DFT results

| compound | symmetry | system | method | average displacement of first-nearest-neighbor atoms away from the defect site [angstrom] | largest host-atom relaxation distance [angstrom] |
|---|---|---|---|---|---|
| Al₄As₃P | Pm, No. 6 | neutral Al(P), simulation box of 32 atoms | HSE06 | 0.176 | 0.209 |
| Ag₂AuPt | Pmm2, No. 25 | neutral V(Ag) (next to 6 Ag, 4 Au and 2 Pt), simulation box of 32 atoms | r2SCAN | -0.042 | 0.073 |
| CdS₇Zn₆ | C2, No. 5 | neutral V(S) (site 1 of 4), simulation box of 28 atoms | r2SCAN | -0.219 | 0.895 |
| Pt₂Se₃Te | P1, No. 1 | neutral V(Pt) (next to 4 Se and 2 Te), simulation box of 36 atoms | r2SCAN+D3(BJ) | -0.076 | 0.647 |